Calculated properties

Compound, Symmetry, Theory, Cell volume per atom [Å³ per atom]
Ca3ZnCoO6, R-3c, r2SCAN+U, 11
YPaPt2, Fm-3m, DFT-r2SCAN, 22